Calculated properties

formula  space group  system  functional  energy relative to the unstrained cell [meV/atom]  mean in-plane stress, positive in tension [GPa]
PbGe2Te3  P-3m1, trigonal  biaxially strained by +1% in the (0001) plane, cell otherwise fixed  DFT-PBEsol  1.992  1.128